Calculated properties

When Pb₂Hg₂SSe₃ (space group P3m1, #156) is calculated with MVS, the electron effective mass m* is 0.37 m₀.
We ran PET-OMat-S (machine-learned potential) on LaSeF (space group P63/mmc) (-1% biaxial strain in the (0001) plane) and found that its volume per atom is 21.2 Å^3/atom.
We ran PBEsol on TiBi₂AlO₆ (space group R3, #146) (remark: without LO-TO splitting) and found that its ω_max(Γ) is 704 cm-1.
When PbBeZn₂Se₄ (space group P3m1, #156) is calculated with TASK, the directionally averaged hole effective mass (harmonic mean) is 0.478 m₀.
We ran PBEsol on Hf2MgSi2 (space group Immm) and found that its volume per atom is 17.2 Å^3/atom.
We ran r2SCAN+SOC on Mo₄AgGeC₂ (space group P-6m2, #187) and found that its density of states within about 0.2 eV of the Fermi energy is 0.508 states/eV per atom.
When Ti₅In₂Sn (space group I4/mmm, #139) is calculated with r2SCAN, the density of states within about 0.2 eV of the Fermi energy is 0.940 states/eV per atom.
When Y₂TaCo₂ (space group Immm, #71) (under biaxial strain of -1.5% in the (001) plane) is calculated with SevenNet-0 (machine-learned potential), the strain energy is 4.172 meV/atom and the average in-plane stress (tensile positive) is -2.354 GPa.
We ran mBJ on AlPb₂NbO₆ (space group Amm2, #38) (remark: doubtful) and found that its electron effective mass m* is 1.49 m₀.
When arsenic(III) sulfide (As₂S₃) (space group P2₁/m, #11) is calculated with r2SCAN+D4, the calculated electronic band gap is 0.71 eV. In experiments on As2S3 (amorphous, glass), the band gap is 2.4 eV (approximate value).
We ran HSE06+D3(BJ) on ZrTaSn2S8 (space group P2/m) (+2.4% biaxial strain in the (100) plane, other dimensions held) and found that its calculated electronic band gap is 0.00 eV.
We ran AK13 on NaLiMgZrSe₄ (space group P2/m, #10) (ε_[100] = -0.5%, uniaxial) and found that its directionally averaged hole effective mass (harmonic mean) is 0.644 m₀.
We ran r2SCAN+rVV10 on RhC4N2H4Br2 (space group Cmmm) and found that its density of states within about 0.4 eV of the Fermi energy is 0.081 states/eV per atom, its electron spin polarization in an energy window around EF is 63.65 % and its largest local magnetic moment (spin contribution) is 0.641 μ_B.
We ran r2SCAN on LiGa₃ (space group Cmmm, #65) and found that its volume per atom is 16.4 Å^3/atom.
When CaBAsO5 (space group P3121) (on the lattice of CaBPO5) is calculated with r2SCAN0, the calculated min. direct gap is 6.528 eV.
We ran r2SCAN on VSn₃S₇Se (space group P3m1, #156) (under biaxial strain of -3% in the (0001) plane) and found that its calculated electronic band gap is 0.00 eV.
When Ba3Sr3Ir3Al2Ga (space group Cm) (-0.8% uniaxial strain along [010]) is calculated with LDA, the density of states within about 0.4 eV of the Fermi energy is 0.827 states/eV per atom.
When Ni3Fe (space group I4/mmm) is calculated with rVV10 (remark: doubtful: it includes the strain energy of another functional's geometry), the heat of formation is -0.03 eV per atom.
We ran PET-OMat-S+D3(BJ) (machine-learned potential) on LuAgSe₂ (space group P-42₁m, #113) and found that its heat of formation is -1.21 eV per atom.
When Rb₄HfSe₄ (space group I-42m, #121) is calculated with vdW-DF, the calculated electronic band gap is 1.73 eV.
We ran r2SCAN on La₂PbSnO₆ (space group R3, #146) and found that its strong-absorption edge at α = 10 × 10⁴ cm⁻¹ is 3.458 eV, its power reflection coefficient at 589 nm is 15.29 %, its real part of the complex refractive index at 589 nm is 2.285, its absorption index k at 589 nm is 0.000, its real part of the complex refractive index at 193 nm is 2.239 and its absorption index k at 193 nm is 1.282.
When GaAl₃P₄ (space group Pmm2, #25) (under biaxial strain of -1.5% in the (100) plane) is calculated with GW (G0W0@r2SCAN), the calculated electronic band gap is 2.28 eV.
We ran SevenNet-0 (machine-learned potential) on CaMg₂AgSi (space group I4mm, #107) (remark: without LO-TO splitting) and found that its ω_max(Γ) is 262 cm-1.
We ran MEAM (force field) on Cr₂Mn (space group C2/m, #12) (under biaxial strain of +1.5% in the (010) plane) and found that its strain energy is 4.189 meV/atom and its average in-plane stress (tensile positive) is 3.502 GPa.